Calculated properties

With PBEsol on HSE06 geometries, we obtain for a rhenium-for-silicon substitution in 4H-SiC (4H polytype, charge 0, spin 1/2, on the hexagonal site of Si, about Cs symmetry, nucleus: Si with 4 C at 1.86 to 1.89 Å, 3.11 Å from the atom with the most spin) (remark: a mean over unlike nuclei or directions; the isotropic part lacks core polarization) an isotropic ²⁹Si hyperfine coupling a of -17.8 MHz and an axial ²⁹Si hyperfine coupling b (A∥ = a + 2b) of -3.24 MHz. With DD-PBE0 on HSE06 geometries, we obtain for B on Si's site next to Te on Si's site in diamond cubic Si (Fd-3m) (charge 0, spin 1/2, about Cs symmetry, nucleus: Si with 3 Si at 2.33 to 2.34 Å and 1 Te at 2.66 Å, with the most spin, mean of 2 alike) (remark: the cell is far too small for this state; sensitive to the k-mesh; the isotropic part lacks core polarization) an isotropic ²⁹Si hyperfine coupling a of -7.59 MHz and an axial ²⁹Si hyperfine coupling b (A∥ = a + 2b) of -8.32 MHz. With DD-PBE0 on HSE06 geometries, we obtain for an iron-for-hafnium substitution in HfSiO$_4$ (I4$_1$/amd) (charge -1, spin 5/2, about D2d symmetry, nucleus: Si with 4 O at 1.62 to 1.63 Å, 3.56 Å from the atom with the most spin, mean of 4 alike) (remark: the isotropic part lacks core polarization) an isotropic ²⁹Si hyperfine coupling a of -2.21 MHz and an axial ²⁹Si hyperfine coupling b (A∥ = a + 2b) of -0.55 MHz. With HSE06, we obtain for a phosphorus-for-germanium substitution adjacent to interstitial oxygen in zincblende SiGe (an ordered alloy, charge 0, spin 1/2, about Cs symmetry, nucleus: Si with 1 P at 2.31 Å and 3 Ge at 2.39 to 2.41 Å, 2.31 Å from the atom with the most spin) (remark: this charge is never the stable one; probably depends on the cell's size; sensitive to the k-mesh; the isotropic part lacks core polarization) an isotropic ²⁹Si hyperfine coupling a of -30.7 MHz and an axial ²⁹Si hyperfine coupling b (A∥ = a + 2b) of -3.42 MHz.